Computed values

A (101)-oriented surface of tetragonal Rh2Pt [I4/mmm] (10.5 Å thick film) was studied in LDA (VWN) (remark: doubtful: it includes the strain energy of another functional's geometry), where its surface energy equals 2.74 J/m2.

Within DFT-r2SCAN, a (010)-oriented surface of orthorhombic W3MoN4 [Pmn21] (11.4 Å thick film) is found to have a surface energy of 1.80 J/m2.

The (100) surface of LaRh2Si2N [I4/mmm] (4.0 Å film) was studied in DFT-HSE06 (remark: doubtful: it includes the strain energy of another functional's geometry), where its surface energy equals 1.69 J/m2.

Within DFT-PBEsol, a (010)-oriented surface of orthorhombic IrCoNiAl3 [Amm2] (8.2 Å thick film) is found to have a surface energy of 1.94 J/m2.

Within MACE-MPA-0 (machine-learned potential), a (11-20)-oriented surface of rhombohedral Sc2InS [R3m] (5.3 Å thick film) is found to have a surface energy of 0.90 J/m2.

Within r2SCAN+SOC, a (10-10)-oriented surface of trigonal LaScPd2Ga2 [P-3m1] (3.8 Å thick film) is found to have a surface energy of 1.53 J/m2.

Within DFT-HSE06, a (0001)-oriented surface of rhombohedral RuPt2Al4 [R-3m] (13.7 Å thick film) (remark: doubtful: it includes the strain energy of another functional's geometry) is found to have a surface energy of 1.66 J/m2.

A (101)-oriented surface of tetragonal V2RhPd2 [I4/mmm] (8.0 Å thick film) was studied in vdW-DF-cx (remark: doubtful: it includes the strain energy of another functional's geometry), where its surface energy equals 2.92 J/m2.

A (110)-oriented surface of tetragonal Pb2SSe [I41/amd] (8.5 Å thick film) was studied in r2SCAN+rVV10, where its surface energy equals 0.43 J/m2.

Within DFT-r2SCAN, a (001)-oriented surface of monoclinic K2IrO4 [C2/m] (11.6 Å thick film) is found to have a surface energy of 0.42 J/m2.

Within DFT-PBEsol, a (101)-oriented surface of tetragonal La2Hf2O5Se2 [I4/mmm] (4.0 Å thick film) is found to have a surface energy of 0.84 J/m2.

Within Stillinger-Weber (force field), a (11-20)-oriented surface of rhombohedral CdHg3Se2Te2 [R3m] (11.2 Å thick film) is found to have a surface energy of 0.50 J/m2.

The (010) surface of MgZnSe2 [Pmc21] (7.1 Å film) was studied in r2SCAN+D3(BJ)+SOC (remark: doubtful: it includes the strain energy of another functional's geometry), where its surface energy equals 0.59 J/m2.

A (100)-oriented surface of monoclinic Zr2Te [C2/m] (15.2 Å thick film) was studied in DFT-HSE06 (remark: doubtful: it includes the strain energy of another functional's geometry), where its surface energy equals 0.85 J/m2.

A (10-10)-oriented surface of hexagonal SrPt2Ge [P63/mmc] (7.5 Å thick film) was studied in DFT-r2SCAN, where its surface energy equals 1.31 J/m2.

Within DFT-r2SCAN, a (110)-oriented surface of tetragonal Ru2PtNiAl4 [P4/mmm] (8.5 Å thick film) is found to have a surface energy of 2.01 J/m2.

The (10-11) surface of Y4RuIr2 [R-3m] (8.1 Å film) was studied in DFT-HSE06 (remark: doubtful: it includes the strain energy of another functional's geometry), where its surface energy equals 1.39 J/m2.

A (001)-oriented surface of tetragonal RhAu8 [I4/mmm] (4.1 Å thick film) was studied in DFT-HSE06 (remark: doubtful: it includes the strain energy of another functional's geometry), where its surface energy equals 1.15 J/m2.

A (010)-oriented surface of monoclinic AgOF [C2/m] (4.8 Å thick film) was studied in DFT-HSE06 (remark: doubtful: it includes the strain energy of another functional's geometry), where its surface energy equals 0.10 J/m2.

A (001)-oriented surface of tetragonal Cs4RuO4 [I4/m] (8.8 Å thick film) was studied in DFT-r2SCAN (remark: not the ground state), where its surface energy equals 0.25 J/m2.

Within DFT-HSE06, a (110)-oriented surface of cubic LaScAgGa [F-43m] (10.1 Å thick film) (remark: doubtful: it includes the strain energy of another functional's geometry) is found to have a surface energy of 1.00 J/m2.

Within HISS+SOC, a (110)-oriented surface of cubic LiScPdSn [F-43m] (6.8 Å thick film) (remark: doubtful: it includes the strain energy of another functional's geometry) is found to have a surface energy of 1.19 J/m2.

A (100)-oriented surface of tetragonal SrPdNiSb2 [P4/nmm] (9.0 Å thick film) was studied in DFT-PBEsol, where its surface energy equals 0.77 J/m2.

A (100)-oriented surface of monoclinic CsAlSe2 [C2/c] (10.6 Å thick film) was studied in SOGGA (remark: doubtful: it includes the strain energy of another functional's geometry), where its surface energy equals 0.18 J/m2.

A (010)-oriented surface of monoclinic K2PbSn2Se4 [C2/m] (8.3 Å thick film) was studied in DFT-PBEsol, where its surface energy equals 0.27 J/m2.

A (100)-oriented surface of tetragonal SrMnNiAs2 [I-4m2] (6.0 Å thick film) was studied in DFT (LDA) (remark: doubtful: it includes the strain energy of another functional's geometry), where its surface energy equals 1.41 J/m2.

A (110)-oriented surface of L21 TiMn2Ge (6.1 Å thick film) was studied in SevenNet-l3i5 (machine-learned potential), where its surface energy equals 1.68 J/m2.

Within MEAM (force field), the (11-20) surface of FeCo3Ni4 [R3m] (3.7 Å film) is found to have a surface energy of 2.05 J/m2.

A (110)-oriented surface of tetragonal Sc4ZrAg5 [P4/mmm] (9.5 Å thick film) was studied in DFT-HSE06 (remark: doubtful: it includes the strain energy of another functional's geometry), where its surface energy equals 1.25 J/m2.

Within PET-OMAD-S (machine-learned potential), a (010)-oriented surface of orthorhombic Ca4AgCuN2 [Amm2] (5.3 Å thick film) is found to have a surface energy of 1.09 J/m2.

Within DFT-PBEsol, the (001) surface of NbPtSi [Pnma] (11.0 Å film) is found to have a surface energy of 2.47 J/m2.

Within mBEEF, the (110) surface of LaPd2GeSb [P4/nmm] (8.9 Å film) (remark: doubtful: it includes the strain energy of another functional's geometry) is found to have a surface energy of 1.04 J/m2.